Calculated properties

Compound; Symmetry; Case; Theory; Remark; Result
CsInI2; C2/c, No. 15; -; WC; -; calculated electronic band gap 2.33 eV
Cs2SnI3Br; I4mm, No. 107; -; SevenNet-0 (machine-learned potential); without LO-TO splitting; maximum zone-center phonon frequency (no LO-TO splitting) 110 1/cm
Na2O (sodium oxide); Pnma, No. 62; -; HSE06; -; calculated electronic band gap 3.47 eV
gamma-molybdenum monocarbide; -; (10-10) plane strained biaxially by +3%; PBEsol+DMFT; -; "largest paramagnetic-state d-shell local moment at long times 0.000 μB; largest instantaneous d-electron local moment 1.711 μB; effective mass enhancement 1.063"